Simulation summary

formula  space group  case  theory  remark  result
Pd  Fm-3m  slip by 1/2[110] on (001)  r2SCAN  not checked against measurements  unstable stacking fault energy γ_usf with relaxation only normal to the slip plane 687 mJ/m²; normalized displacement at the GSFE curve maximum, with atoms relaxed only normal to the fault plane 0.5; ideal shear strength (atoms relaxed only normal to the slip plane) 8.88 GPa
amorphous In-Ga-Zn oxide (In:Ga:Zn = 3:1:2)  -  Zn atom (bonded to 4 O; to 5 O without the defect; 2.64 Å from the defect) at interstitial H (charge -1; as H on metal; nearest metals In at 1.8 Å, In at 2.1 Å, Zn at 2.6 Å, Ga at 3.1 Å and In at 3.2 Å)  r2SCAN  such values missed their lab check; a learned potential made the glass; usually not the lowest form at this charge  zinc-67 quadrupolar coupling C_Q -27.6 MHz; EFG tensor asymmetry 0.77
gas-phase reaction e + RuH₂(CO)₃ → CO⁺ + RuH₂(CO)₂ + 2e  -  -  CCSD(T)//ωB97X-D3(BJ)  not checked against measurements  thermodynamic energy threshold E_thr at 0 K 15.55 eV
Si(CF₃)⁻ formation by electron attachment to gas-phase Si(CF₃)Cl with loss of a neutral chlorine atom  -  -  ωB97M-V//ωB97X-D3(BJ)  not checked against measurements  thermodynamic energy threshold E_thr at 0 K 2.82 eV
low quartz (SiO₂)  -  B_Si–Zr_Si pair, q = -1  r2SCAN  -  QTAIM charge of a single O atom 0.7 Å away from the defect centre -1.38 e; QTAIM charge of a single O atom 2.0 Å away from the defect centre -1.60 e; QTAIM charge of a single O atom 2.5 Å away from the defect centre -1.60 e; Bader charge on a single O atom at 2.6 Å from the defect centre, the lower of 2 distinct values there -1.59 e; Bader charge of one O atom 2.6 Å from the defect center (higher value of the 2 types at that distance) -1.47 e; QTAIM charge of a single O atom 2.9 Å away from the defect centre -1.47 e
H⁺ release from aqueous [Ti(OH)₃(H₂O)₃]⁺ to form dissolved [Ti(OH)₄(H₂O)₂]  -  -  DLPNO-CCSD(T)/CBS//B3LYP-D4 plus ωB97M-V/SMD solvation with no outer waters and a literature proton hydration energy  the same calculation in ωB97M-V/SMD missed its lab check; the method's mean absolute error on like measurements is 4.4 log units  pKa (25 °C) 4.9
polar Pca2₁ phase of ZrO₂ doped with N on 3.12% of anion sites and compensated by vacancies on 1.56% of O sites  -  epitaxial (111) film, -2% in-plane biaxial strain, Zr₃₂O₆₁N₂ supercell, single domain, 1 = long axis, 3 = direction of P with fluorite as reference  r2SCAN  not checked against measurements  elastic stiffness constant C44 82 GPa; elastic stiffness constant C55 82 GPa; elastic stiffness constant C66 117 GPa
O interstitial in amorphous In-Ga-Zn-O (In:Ga:Zn = 2:1:3)  -  at a site where it rests at charge 0 as a peroxide ion, with O bonded to Zn at 2.01 Å, Zn at 2.01 Å, Zn at 2.05 Å, and O bonded to Zn at 1.92 Å, In at 2.20 Å  HSE06 (relaxed in HSE06)  a learned potential made the glass; not checked against measurements, and a related check on crystals missed; one site in one model  defect correlation energy U_eff -0.73 eV
gas-phase ion-pair formation e⁻ + Si(iBu)F2 → Si(iBu)F⁺ + F⁻ + e⁻  -  -  PBE0-D3(BJ)//ωB97X-D3(BJ)  not checked against measurements  thermodynamic energy threshold E_thr at 0 K 9.94 eV
amorphous In₂O₃  -  O atom (bonded to 3 In; 2.85 Å from the defect) at interstitial H (charge -1; as a hydroxyl; nearest metals In at 2.3 Å, In at 2.6 Å, In at 2.7 Å, In at 2.8 Å and In at 3.0 Å)  HSE06 on r²SCAN geometries  such values missed their lab check; a learned potential made the glass; it may ionize in a larger cell; metals trap two of the electrons, and in HSE06 such forms are almost never as stable as charge +1; includes a lasting rearrangement of the glass  ¹⁷O QCC (C_Q) 5.99 MHz
surface reaction acac(ads) + O(ads) → CH₃C(O)CHC(CH₂)O(ads) + OH(ads) on Pt(111)  -  acac: acetylacetonate  r²SCAN+rVV10//rev-vdW-DF2  not checked against measurements  reaction energy with each species adsorbed separately -0.30 eV
electron-capture-induced dissociation of vapor-phase Ag(NH₃) into NH₃ and Ag⁻  -  -  r²SCAN-D4//ωB97X-D3(BJ)  not checked against measurements  thermodynamic energy threshold E_thr at 0 K -0.90 eV
isolated neutral In–Au diatomic system  -  unrestricted formalism, lowest electronic state obtained  scalar-relativistic Hartree-Fock  unlike r2SCAN's  net number of unpaired electrons at 0.45 Å 2; net number of unpaired electrons at 0.6 Å 2; net number of unpaired electrons at 1.5 Å 2; net number of unpaired electrons at 1.6 Å 2
Si(100)-(2×1):Cl with Cl–Si–Si–Cl dimers  -  O atom (in O2S; bonded to S, and to Si of the surface) of reacted SO2 (inserted into a surface Si-Si bond), 0.85 nm⁻² coverage  r²SCAN ΔSCF on r²SCAN+rVV10 geometries  its lab check passed, but had no case like this; other products may be lower  O 1s core ionization energy (relative to the vacuum level of the surface with no adsorbate, calibrated using one experimental peak) 537.47 eV
pristine TiN(100)  -  (benzene)(1,3-cyclohexadiene)ruthenium adsorbed on a full inhibitor layer of bis(dimethylamino)dimethylsilane (bound by SiMe2(NMe2)2 → SiC4H12N* + C2H6N*; 1.1 per nm²), less one molecule per cell,, 1.78 nm² supercell  optB88-vdW//r²SCAN+rVV10  not checked against measurements  molecular adsorption energy, E(surface + molecule) − E(surface) − E(molecule) -1.05 eV
*CH₃C(CH₂)(CH₃)N → *CH₃C(CH₂)CH₃ + *N on TaSi₂(101̄2) (Si-terminated)  -  -  RPBE//rev-vdW-DF2  not checked against measurements; the surface itself rearranges  reaction energy with each species adsorbed separately 0.25 eV